DFT results

Compound	Space group	Case	Functional	Remark	Axial hyperfine parameter b of ⁹¹Zr (defined by A∥ = a + 2b) [MHz]
monoclinic ZrO2	P21/c	La on Zr's site next to Ta on Zr's site, charge +1, spin 1/2, about C1 symmetry, nucleus: Zr with 7 O at 2.01 to 2.71 Å, 2.71 Å from the atom with the most spin	DD-PBE0 on HSE06 geometries	hardly checked against measurements for such a metal; a lower, rearranged state exists; the isotropic part lacks core polarization	0.48
HfZrO4	Pc	C on O's site next to W on Hf's site, polar orthorhombic phase, Hf and Zr in alternate (001) planes, charge -1, spin 1/2, on the O site with 1 Hf and 2 Zr at a mean 2.11 Å, about C1 symmetry, nucleus: Zr with 7 O at 2.04 to 2.24 Å, 3.41 Å from the atom with the most spin	DFT-HSE06	hardly checked against measurements for such a metal; the isotropic part lacks core polarization	0.60